Simulation summary

formula, system, method, remark, adsorption energy E_ads before reaction (negative = exothermic) [eV], reaction energy ΔEr (free reactants → free products) [eV], overall reaction energy at the best site identified (reactants and products both separated) [eV], ΔE_rxn from isolated reactants to adsorbed products (before desorption) [eV]
(0001) face of alpha-quartz SiO2 bearing 9.7 fluorine atoms per square nanometer, "etch step (*O)SiF3 + ClF3(g) → *OClF2 + SiF4(g) (ClF3 breaking the last Si-O back bond; once the site has reacted with 1 HF), 1.44 nm² cell", RPBE//r2SCAN+rVV10, not checked against measurements, 0.20, -0.23, -0.12, 0.37